Computed values

Q: What does PBE give for Pb2Sn2SeSTe2 [Pm] (-1% biaxial strain in the (001) plane)?
A: The distance from Pb to its farthest first-shell neighbor is 3.422 Å and the lattice strain perpendicular to the (001) planes is 1.124 %.

Task: estimate the PBE+D3(BJ) result for trigonal Te [P3$_{1}$21, trigonal] (uniaxial ε_[1-100] = -4.5%, ε$_{⊥}$ = 0).
Answer: computed energy gap 0.0 eV
As measured, unstrained Te (P3121) has a band gap of 0.33 eV (298 K).

Task: estimate the PBEsol result for Ba3ReH7 [P63/mmc] (on the lattice of Ca3ReH7).
Answer: average nearest-neighbor distance 1.952 Å and average first-shell bond length around the Ba site 2.484 Å

Q: What does r2SCAN give for SnGeO4 [Imm2]?
A: The computed energy gap is 1.9 eV.